First-principles data

The reaction Si-O + HBr → Si-Br + H-O of one molecule with one Si-O bond in vitreous Hf<sub>2</sub>Si<sub>2</sub>O<sub>5</sub>N<sub>2</sub> (attack on Si bonded to 2 O and 2 N, cleaving one typical 1.67 Å bond to O that bridges 2 Si at 129°) was studied in PBE0-D3(BJ) on r2SCAN+rVV10 geometries (remark: a learned potential made the glass; the highest of 2 saddles), where its calculated gamma-point energy gap of the simulation cell at the TS geometry equals 4.78 eV.